tetragonal B2CS [I-42d, no. 122] by r²SCAN → B_0 220 GPa
CoRh4Pt5 [Pmmm] by r²SCAN → B_0 252 GPa
tetragonal Mn5Pd4Au [P4/mmm, no. 123] by r²SCAN → B_0 137 GPa
BaAu2Ga5 [C2/m] by r²SCAN → B_0 67 GPa